Calculated properties

Q: What does r2SCAN give for indium replacing copper in CuTi₂Te₄ in I4₁/amd, tetragonal (1/4 substitution)?
A: The density of states within about 0.4 eV of the Fermi energy is 0.487 states/eV per atom, the spin polarisation in the vicinity of the Fermi level is 78.81 %, the total spin magnetic moment of the cell is 6.034 μ_B and the largest local spin magnetic moment μ_spin is 0.819 μ_B.

Q: What does r2SCAN give for a neutral Hg-on-Se antisite (site 2 of 2) in Hg3SeTe2 in P3m1 (36-atom cell)?
A: The average displacement of first-nearest-neighbor atoms away from the defect site is 0.198 Å and the maximum atomic displacement in the host lattice is 0.493 Å.

Task: estimate the r2SCAN+rVV10 result for the ordered Zr₀.₂₅Ti₀.₇₅N(100) surface in I4/mmm, tetragonal (film thickness 6.5 Å).
Answer: surface energy per unit area 1.70 J/m^2

Task: estimate the r2SCAN result for antimony replacing aluminum in B2 RuAl in Pm-3m, cubic (12.5% Sb-doped) (remark: doubtful).
Answer: density of states within about 0.4 eV of the Fermi energy 0.564 states/eV per atom

Q: What does HSEsol give for a sheet of Bi2SSeI2 in Pm (1 layer)?
A: The calculated smallest valence-to-conduction band gap at the same k-point is 2.722 eV.

Q: What does MS-B86bl give for the Ca₃Pd₂Au(010) surface in Cmmm, orthorhombic (film thickness 22.2 Å)?
A: The calculated E_g is 0.00 eV.

Q: What does TASK give for a 2D form of SnPt₃S₄Se₄ in Cm, monoclinic (number of layers: 2) (remark: doubtful)?
A: The electron affinity is 4.92 eV.

Q: What does PBEsol give for the Sr₃P₂(10-10) surface in P-3m1, trigonal (film thickness 17.6 Å)?
A: The calculated E_g is 0.00 eV.

Q: What does vdW-DF3-opt2 give for the TiWN₂(11-20) surface in P3m1, trigonal (film thickness 7.6 Å) (remark: doubtful: it includes the strain energy of another functional's geometry)?
A: The surface energy per unit area is 1.50 J/m^2.

Q: What does HSE06 give for LaCoNiAs₂ in Cmme, orthorhombic?
A: The density of states within about 0.4 eV of the Fermi energy is 0.346 states/eV per atom.

Q: What does r2SCAN give for the NiCo₂Ge₂(11-20) surface in P-6m2, hexagonal (film thickness 3.9 Å) (remark: not the ground state)?
A: The density of states within about 0.2 eV of the Fermi energy is 0.481 states/eV per atom and the largest local spin magnetic moment μ_spin is 1.690 μ_B.

Task: estimate the PBEsol result for AlIn3O6 in Imm2 (remark: doubtful).
Answer: mean electronic dielectric constant ε_∞ 4.873 and directionally averaged long-wavelength refractive index 2.208

Task: estimate the AM05 result for germanium replacing indium (site 2 of 3) in Ag₃CuIn₄Te₈ in P-4, tetragonal (1/8 substitution).
Answer: calculated E_gap (HOMO-LUMO) 0.000 eV

Task: estimate the SCAN+rVV10 result for the (110) surface of NbPd2 in I4/mmm (11.8 Å film).
Answer: density of states within about 0.2 eV of the Fermi energy 0.612 states/eV per atom

Q: What does r2SCAN give for the VNi₂Ga(110) surface in P4/mmm, tetragonal (film thickness 7.4 Å)?
A: The surface energy per unit area is 1.95 J/m^2.

Task: estimate the r2SCAN result for a (100) film of Rh2AgSn2 (about 11 Å thick (on the ordered crystal's own axes), with Co for the outermost Rh) (remark: doubtful).
Answer: work function Φ 4.58 eV

Task: estimate the r2SCAN+SOC result for MgTiZn₆ in P4/mmm, tetragonal.
Answer: density of states within about 0.4 eV of the Fermi energy 0.504 states/eV per atom

Task: estimate the PBEsol result for MnRh₂TeO₈ in P2/m, monoclinic.
Answer: density of states within about 0.4 eV of the Fermi energy 0.411 states/eV per atom, spin polarisation in the vicinity of the Fermi level 10.15 % and largest local spin magnetic moment μ_spin 2.087 μ_B

Q: What does HISS give for Ti₅Pd in P4/mmm, tetragonal?
A: The density of states within about 0.4 eV of the Fermi energy is 0.733 states/eV per atom.

Q: What does HSE03 give for ZrS in P4/nmm, tetragonal?
A: The density of states within about 0.2 eV of the Fermi energy is 0.593 states/eV per atom and the mean Fermi speed is 5.397 10⁵ m/s.

Task: estimate the vdW-DF-C09 result for the TiV₂Ir(110) surface in Ama2, orthorhombic (film thickness 9.8 Å).
Answer: density of states within about 0.2 eV of the Fermi energy 1.183 states/eV per atom

Q: What does rVV10 give for lutetium replacing tin in L12 Pt₃Sn in Pm-3m, cubic (1/8 substitution) (remark: doubtful: it includes the strain energy of another functional's geometry)?
A: The substitution energy is -2.80 eV.

Q: What does r2SCAN+SOC give for the (001) surface of Y3Ge2Si2 in C2/m (20.0 Å film)?
A: The density of states within about 0.2 eV of the Fermi energy is 0.418 states/eV per atom.

Task: estimate the r2SCAN result for the Ir₂CoZn(110) surface in P4mm, tetragonal (film thickness 3.8 Å).
Answer: density of states within about 0.2 eV of the Fermi energy 0.915 states/eV per atom, spin polarisation in the vicinity of the Fermi level -4.04 % and largest local spin magnetic moment μ_spin 1.916 μ_B

Task: estimate the PET-MAD-S 1.6 (machine-learned potential) result for scandium replacing zirconium in ZrB₂ in P-3m1, trigonal (1/18 substitution).
Answer: substitution energy 0.31 eV

Q: What does HSE06 give for a neutral copper-on-zirconium antisite in ZrCuSn in P31m, trigonal (supercell of 27 atoms)?
A: The density of states within about 0.4 eV of the Fermi energy is 0.324 states/eV per atom.

Task: estimate the r2SCAN result for the (11-20) surface of NiAuIn2 in P-3m1 (6.2 Å film).
Answer: work function Φ 4.29 eV

Task: estimate the r2SCAN result for Cu₂HfAs₂ in P-3m1, trigonal.
Answer: density of states within about 0.4 eV of the Fermi energy 0.172 states/eV per atom

Q: What does LDA give for Pt₂In₃ in P-3m1, trigonal?
A: The density of states within about 0.4 eV of the Fermi energy is 0.239 states/eV per atom.

Q: What does HSE06 give for a neutral phosphorus self-interstitial in ordered GaP₀.₇₅Sb₀.₂₅ in P3m1, trigonal (32 atoms per supercell, pure elements as reference) (remark: doubtful: it includes the strain energy of another functional's geometry)?
A: The defect formation enthalpy ΔH_f is 2.89 eV.

Q: What does HSE06 give for LiPtSn in F-43m?
A: The calculated E_g is 0.00 eV.

Q: What does PBEsol give for the (110) surface of RuCo2GeSi2 in P4mm (6.1 Å film)?
A: The density of states within about 0.2 eV of the Fermi energy is 0.533 states/eV per atom and the largest local spin magnetic moment μ_spin is 0.000 μ_B.